Calculated properties

1. Lu2O2IBr [Pmma]: DFT-r2SCAN electronic permittivity by r2SCAN 4.04
2. Li2Pd2Bi [R-3m]: DFT-r2SCAN energy of formation -0.44 eV per atom
3. Ag2PbO2 [C2/c]: r²SCAN+rVV10 density 8.85 g/cm³, energy above competing phases 1 meV/atom, cohesive energy 3.67 eV/atom
4. Ti2InB [P6_3/mmc]: DFT-r2SCAN bulk modulus 111 GPa